polar orthorhombic (Pca21) HfO₂ with Mg on 6.25% of the cation sites and Ta on 12.5% of the cation sites, no applied stress, one quasirandom Hf₂₆Ta₄Mg₂O₆₄ supercell, single-domain homogeneous reversal, Pbcm-mediated, O crossing from one side of the cation planes to the other by DFT-LDA (remark: the same calculation in r2SCAN+rVV10 missed its lab check; real films switch at far lower fields) -> intrinsic coercive field from the path's steepest slope (forward) 17.9 MV/cm, intrinsic coercive field from the path's steepest slope (backward) 18.8 MV/cm
polar orthorhombic (Pca21) Hf0.5Zr0.5O2 with La on 6.25% of the cation sites, compensating vacancies on 1.56% of the O sites and uncompensated vacancies on 1.56% of the O sites, stress-free, one quasi-random Hf15Zr15La2O62 cell, uniform polarization reversal with the polar and spacer layers swapping roles by DFT-LDA (remark: the same calculation in r2SCAN+rVV10 missed its lab check; real films switch at far lower fields) -> intrinsic coercive field from the path's steepest slope (forward) 8.9 MV/cm, intrinsic coercive field from the path's steepest slope (backward) 5.1 MV/cm
wurtzite AlN with 16.7% Ca and 16.7% Si on the cation sublattice, (0001) thin film, in-plane biaxial strain +1%, one Al₃₂Ca₈Si₈N₄₈ quasirandom supercell, homogeneous ferroelectric switching along the path through the planar h-BN-like configuration by r2SCAN meta-GGA (remark: the same calculation in r2SCAN+rVV10 missed its lab check; real films switch at far lower fields) -> intrinsic coercive field from the path's steepest slope (forward) 37.7 MV/cm, intrinsic coercive field from the path's steepest slope (backward) 39.1 MV/cm
ferroelectric orthorhombic HfO₂ (space group Pca21) with 3.12% of the anion sites occupied by N and 3.12% by F, mechanically free Hf₃₂O₆₀N₂F₂ cell, single-domain switching by way of Pbcm, oxygen traversing the cation layers by DFT (PBEsol) (remark: the same calculation in r2SCAN+rVV10 missed its lab check; real films switch at far lower fields) -> intrinsic coercive field from the path's steepest slope (forward) 20.2 MV/cm, intrinsic coercive field from the path's steepest slope (backward) 20.2 MV/cm
wurtzite GaN with 12.5% Mg and 4.17% Mo on the cation sublattice, zero pressure, single Ga₄₀Mg₆Mo₂N₄₈ SQS realization, uniform (no nucleation or domain walls) switching through the layered hexagonal structure by r2SCAN meta-GGA (remark: the same calculation in r2SCAN+rVV10 missed its lab check; real films switch at far lower fields) -> intrinsic coercive field from the path's steepest slope (forward) 30.9 MV/cm, intrinsic coercive field from the path's steepest slope (backward) 31.4 MV/cm
wurtzite Al0.67Sc0.33N with Zn on 4.17% of the cation sites and O on 4.17% of the anion sites, stress-free, one quasi-random Al30Sc16Zn2N46O2 cell, uniform polarization reversal through the layered hexagonal structure by r2SCAN meta-GGA (remark: the same calculation in r2SCAN+rVV10 missed its lab check; real films switch at far lower fields) -> intrinsic coercive field from the path's steepest slope (forward) 13.0 MV/cm, intrinsic coercive field from the path's steepest slope (backward) 13.3 MV/cm
polar orthorhombic (Pca21) HfO₂ with Ce on 12.5% of the cation sites, (001)-oriented film at -2% epitaxial strain, biaxial, one Hf₂₈Ce₄O₆₄ special quasirandom structure, uniform switching through the Pbcm phase, oxygen ions passing through the cation planes by r2SCAN+rVV10 (remark: this method missed its lab check; real films switch at far lower fields) -> intrinsic coercive field from the path's steepest slope (forward) 17.9 MV/cm, intrinsic coercive field from the path's steepest slope (backward) 17.6 MV/cm
polar orthorhombic (Pca21) HfO₂ with Be on 3.12% of the cation sites and compensating vacancies on 1.56% of the O sites, (111)-oriented film at +2% epitaxial strain, biaxial, one Hf₃₁BeO₆₃ special quasirandom structure, uniform switching through the Pbcm phase, oxygen ions passing through the cation planes by DFT-LDA (remark: the same calculation in r2SCAN+rVV10 missed its lab check; real films switch at far lower fields) -> intrinsic coercive field from the path's steepest slope (forward) 20.3 MV/cm, intrinsic coercive field from the path's steepest slope (backward) 19.6 MV/cm
polar orthorhombic (Pca21) ZrO₂ with In on 6.25% of the cation sites and compensating vacancies on 1.56% of the O sites, (001)-oriented film at 0% epitaxial strain, biaxial, one Zr₃₀In₂O₆₃ special quasirandom structure, uniform switching through the Pbcm phase, oxygen ions passing through the cation planes by DFT (PBEsol) (remark: the same calculation in r2SCAN+rVV10 missed its lab check; real films switch at far lower fields) -> intrinsic coercive field from the path's steepest slope (forward) 16.9 MV/cm, intrinsic coercive field from the path's steepest slope (backward) 14.8 MV/cm
polar orthorhombic (Pca21) Hf₀.₅Zr₀.₅O₂ with Ca on 6.25% of the cation sites and compensating vacancies on 3.12% of the O sites, (111) thin film, in-plane biaxial strain -2%, one Hf₁₅Zr₁₅Ca₂O₆₂ quasirandom supercell, homogeneous ferroelectric switching along the polar/spacer layer-exchange path by DFT (PBEsol) (remark: the same calculation in r2SCAN+rVV10 missed its lab check; real films switch at far lower fields) -> intrinsic coercive field from the path's steepest slope (forward) 9.1 MV/cm, intrinsic coercive field from the path's steepest slope (backward) 3.3 MV/cm
polar orthorhombic (Pca21) ZrO₂ with Sc on 12.5% of the cation sites and compensating vacancies on 3.12% of the O sites, (001)-oriented film at +2% epitaxial strain, biaxial, one Zr₂₈Sc₄O₆₂ special quasirandom structure, uniform switching through the Pbcm phase, oxygen ions passing through the cation planes by r2SCAN meta-GGA (remark: the same calculation in r2SCAN+rVV10 missed its lab check; the polar phase is strongly distorted; real films switch at far lower fields) -> intrinsic coercive field from the path's steepest slope (forward) 17.3 MV/cm, intrinsic coercive field from the path's steepest slope (backward) 17.7 MV/cm
polar orthorhombic (Pca21) HfO₂ with Lu on 6.25% of the cation sites and compensating vacancies on 1.56% of the O sites, Hf₃₀Lu₂O₆₃ SQS (one configuration), (111) film strained biaxially by +2%, collective polarization reversal, o-t-o path by DFT (PBEsol) (remark: the same calculation in r2SCAN+rVV10 missed its lab check; real films switch at far lower fields) -> intrinsic coercive field from the path's steepest slope (forward) 10.0 MV/cm, intrinsic coercive field from the path's steepest slope (backward) 11.0 MV/cm
polar orthorhombic (Pca21) Hf0.5Zr0.5O2 with La on 6.25% of the cation sites and Ta on 6.25% of the cation sites, (001) film at +2% biaxial strain, one quasi-random Hf14Zr14La2Ta2O64 cell, uniform polarization reversal with oxygen crossing the cation planes, through Pbcm by r2SCAN+rVV10 (remark: this method missed its lab check; real films switch at far lower fields) -> intrinsic coercive field from the path's steepest slope (forward) 15.1 MV/cm, intrinsic coercive field from the path's steepest slope (backward) 15.0 MV/cm
polar orthorhombic (Pca21) HfO₂ with Sc on 6.25% of the cation sites and compensating vacancies on 1.56% of the O sites, (111)-oriented film at -2% epitaxial strain, biaxial, one Hf₃₀Sc₂O₆₃ special quasirandom structure, uniform switching through the Pbcm phase, oxygen ions passing through the cation planes by r2SCAN+rVV10 (remark: this method missed its lab check; real films switch at far lower fields) -> intrinsic coercive field from the path's steepest slope (forward) 19.3 MV/cm, intrinsic coercive field from the path's steepest slope (backward) 19.0 MV/cm
wurtzite GaN with 33.3% Gd on the cation sublattice, (0001) thin film, in-plane biaxial strain -2%, one Ga₃₂Gd₁₆N₄₈ quasirandom supercell, homogeneous ferroelectric switching along the path through the planar h-BN-like configuration by r2SCAN+rVV10 (remark: this method missed its lab check; real films switch at far lower fields) -> intrinsic coercive field from the path's steepest slope (forward) 38.0 MV/cm, intrinsic coercive field from the path's steepest slope (backward) 37.6 MV/cm
wurtzite AlN with 8.33% Mg and 8.33% Hf on the cation sublattice, (0001) thin film, in-plane biaxial strain -3%, one Al₄₀Mg₄Hf₄N₄₈ quasirandom supercell, homogeneous ferroelectric switching along the path through the planar h-BN-like configuration by DFT-LDA (remark: the same calculation in r2SCAN+rVV10 missed its lab check; real films switch at far lower fields) -> intrinsic coercive field from the path's steepest slope (forward) 42.7 MV/cm, intrinsic coercive field from the path's steepest slope (backward) 42.0 MV/cm